When a substitutional arsenic impurity adjacent to a substitutional zinc impurity in Si (charge -1, atom: As with 3 Si at 2.39 Å and 1 Zn at 2.46 Å, part of the defect) is calculated with HSE06 ΔSCF on r2SCAN geometries (remark: such values missed their lab check; one k-point can split like atoms by about 0.3 eV), the ΔEB(As 3d) relative to As_Si (q = +1) is -1.21 eV.
We ran PBEsol ΔSCF on r2SCAN geometries on As on Ge's site next to N on O's site in rutile GeO2 (P42/mnm) (charge 0, atom: As with 1 N at 1.78 Å and 5 O at 1.85 to 1.90 Å, part of the defect) (remark: such values missed their lab check) and found that its ΔEB(As 3d) relative to As_Ge (q = +1) is -0.82 eV.
We ran PBEsol ΔSCF on r2SCAN geometries on a vacancy on the arsenic sublattice adjacent to a vacancy on the indium sublattice in CuAu-type GaInAs₂ (In and Ga in alternate (001) planes (the real alloy is mostly random), charge 0, atom: As with 2 Ga at 2.44 to 2.46 Å and 1 In at 2.60 Å, 2.2 Å from the defect) (remark: such values missed their lab check; one k-point can split like atoms by about 0.3 eV) and found that its binding-energy shift of the As 3d photoemission peak from its position in the defect-free material is -0.54 eV.
We ran HSE06 ΔSCF on r2SCAN geometries on an arsenic atom occupying a zinc lattice site in ZnO (charge +1, atom: As with 3 O at 1.84 Å, part of the defect) (remark: such values missed their lab check) and found that its ΔEB(As 3d) relative to As_Zn (q = +3) is -2.12 eV.
We ran HSE06 ΔSCF on r2SCAN geometries on a substitutional arsenic impurity adjacent to a substitutional carbon impurity in Ge (at the measured lattice, charge -1, atom: As with 3 Ge at 2.46 to 2.47 Å and 1 C at 3.04 Å, part of the defect) (remark: such values missed their lab check; one k-point can split like atoms by about 0.3 eV) and found that its ΔEB(As 3d) relative to As_Ge (q = +1) is -1.27 eV.
When an As atom (bonded to 2 Ga at 2.45 to 2.49 Å and 2 In at 2.63 to 2.64 Å; 2.9 Å into the In0.5Ga0.5As from the interface) in a stack of Al₂O₃ on (110)-oriented In₀.₅Ga₀.₅As is calculated with r2SCAN ΔSCF on HSE06 geometries (remark: atoms' shifts narrowly missed their lab check; one small model of the interface; the alloy is an ordered stand-in), the As 3d XPS peak shift toward higher binding energy from the average position inside the In₀.₅Ga₀.₅As is 0.11 eV.
We ran r2SCAN ΔSCF on Si on As's site next to interstitial H in zinc-blende GaAs (F-43m) (charge 0, atom: As with 4 Ga at 2.41 to 2.47 Å, 3.2 Å from the defect) (remark: such values missed their lab check; one k-point can split like atoms by about 0.3 eV) and found that its binding-energy shift of the As 3d photoemission peak from its position in the defect-free material is 0.13 eV, its initial-state component of the arsenic 3d XPS chemical shift, referenced to the defect-free host is 0.13 eV and its core-hole screening component of the arsenic 3d XPS chemical shift vs. the defect-free crystal is 0.00 eV.
When an As atom (bonded to 2 Al at 2.42 to 2.47 Å and 2 Ga at 2.55 to 2.56 Å; 0.7 Å into the GaAs from the interface) in a stack of As-terminated GaAs(001)/Al₂O₃ heterostructure is calculated with r2SCAN ΔSCF on HSE06 geometries (remark: atoms' shifts narrowly missed their lab check; one small model of the interface), the As 3d XPS peak shift toward higher binding energy from the average position inside the GaAs is 0.29 eV.
When an oxygen atom occupying an arsenic lattice site in AlAs (charge +1, atom: As with 4 Al at 2.39 to 2.49 Å, 4.6 Å from the defect) is calculated with r2SCAN ΔSCF (remark: such values missed their lab check), the binding-energy shift of the As 3d photoemission peak from its position in the defect-free material is 0.50 eV, the initial-state component of the arsenic 3d XPS chemical shift, referenced to the defect-free host is 0.52 eV and the core-hole screening component of the arsenic 3d XPS chemical shift vs. the defect-free crystal is -0.02 eV.
We ran r2SCAN ΔSCF on an arsenic atom occupying a nitrogen lattice site adjacent to an oxygen atom occupying a nitrogen lattice site in GaN (charge +1, atom: As with 4 Ga at 2.25 to 2.27 Å, part of the defect) (remark: such values missed their lab check) and found that its ΔEB(As 3d) relative to As_Ga (q = +2) is -4.61 eV, its initial-state contribution to the As 3d core-level shift relative to substitutional As on the Ga site in charge state +2 is -4.68 eV and its core-hole screening contribution to the As 3d binding-energy shift with respect to substitutional As_Ga with charge +2 is 0.07 eV.
When a vacancy on the boron sublattice adjacent to a hydrogen interstitial defect in c-BAs (charge -2, atom: As with 1 H at 1.52 Å and 3 B at 2.05 Å, 1.5 Å from the defect) is calculated with PBEsol ΔSCF on r2SCAN geometries (remark: such values missed their lab check), the binding-energy shift of the As 3d photoemission peak from its position in the defect-free material is -0.87 eV.
We ran HSE06 ΔSCF on r2SCAN geometries on As on Si's site next to Ge on Si's site in α-quartz SiO2 (P3221) (charge -1, atom: As with 4 O at 1.80 to 1.98 Å, part of the defect) (remark: such values missed their lab check) and found that its ΔEB(As 3d) relative to As_Si (q = +1) is -4.85 eV.